We ran r2SCAN on the (10-11) surface of CrN2 (space group P63/mmc) (no spin) (remark: may be polar) and found that its surface energy is 2.79 J m⁻².
When the (110) As4GaIn4Sb surface (space group I-4, No. 82) is calculated with r2SCAN, the surface energy is 0.66 J m⁻².
When the (101) Ca3Ge5Lu2 surface (space group Pnma, No. 62) is calculated with r2SCAN, the surface energy is 0.97 J m⁻².
We ran r2SCAN on the (101) O4S5ThY2Zn4 surface (space group P-4m2, No. 115) and found that its surface energy is 0.87 J m⁻².
When the (150) surface of Cd4ZnO5 (space group Cmc21) is calculated with r²SCAN+rVV10, the surface energy is 1.16 J m⁻².
When the (001) AlRe2Zn surface (space group P4mm, No. 99) is calculated with r2SCAN, the surface energy is 1.37 J m⁻².
We ran r2SCAN on the (10-10) Al3Ba6IrO15Sc2 surface (space group P-6m2, No. 187) (remark: may be polar) and found that its surface energy is 1.11 J m⁻².
We ran r2SCAN on the (11-20) FeN4V3 surface (space group P63/mmc, No. 194) and found that its surface energy is 2.88 J m⁻².